tetragonal AsNb (I4_1md, tetragonal), free-standing (001) slab, 1.77 nm thick,, 12 atomic layers, unlike faces with the top one Nb-terminated, with 8.3 N atoms/nm² adsorbed in an ordered layer on the top face; PBEsol on rescaled r2SCAN geometries (remark: not checked against measurements); nitrogen adsorption energy ΔE_ads per adatom (referenced to ½ N2, negative if favorable, without zero-point correction): -0.85 eV